Task: estimate the a mean-field microkinetic model on RPBE//rev-vdW-DF2 (worse than guessing on published processes) result for thermal ALD of Rh on Rh(111) from RhCl3, then H2 (doses: 10 Pa for 2 s then 100 Pa for 10 s, with 5 s purges) (remark: this model missed its lab check; unlimited, CVD-like growth from an endless supply of gas).
Answer: net Rh growth per cycle (200 °C) 3.4 atoms/nm², net Rh growth per cycle (300 °C) 42 atoms/nm² and net Rh growth per cycle (400 °C) 960 atoms/nm²